We ran DD-r²SCAN on the (Vac_{O}–Vac_{Al}) defect complex in rhombohedral perovskite LaAlO3 (in its lowest form at each charge) (remark: rough, as the host's stress is far from linear; not checked against measurements) and found that its relaxation volume (charge -2, Fermi level at the valence band top) is 4.8 Å³ and its relaxation volume (charge -2, Fermi level at the conduction band bottom) is 7.4 Å³.
We ran PBEsol ΔSCF on r²SCAN geometries on Ge_{i} in diamond-cubic Ge (Fd-3m, cubic) (at the measured lattice, charge +2, atom: Ge with 10 Ge at 2.60 to 2.91 Å, part of the defect) (remark: such values missed their lab check; one k-point can split like atoms by about 0.3 eV; less sure, as charge may have moved towards the hole) and found that its core-level Ge 2p binding-energy shift (relative to the perfect crystal) is 1.13 eV.